Simulation summary

Within PBEsol+SOC, the Sr-Ni-Zn-Al compound SrNiZnAl$_{2}$ (No. 107) is found to have a density of states within about 0.2 eV of the Fermi level of 0.615 states/eV per atom.